{"compound": "interstitial H near the interfaces of SiO2 on 4H-SiC(0001) and (000-1)", "system": "4.1 Å into the amorphous SiO2 from interface 2, the C face, (000-1), of 4H-SiC against SiO2, bonded to 1 O at charge +1, bonded to 1 Si at charge -1", "method": "hybrid DFT (HSE06)", "remark": "one site in one model; shallow levels aren't counted", "equilibrium defect charge at E_F − E_V = 0, referenced to the 4H-SiC valence band [e]": 1, "thermodynamically stable charge state with the Fermi level at the 4H-SiC CBM [e]": -1}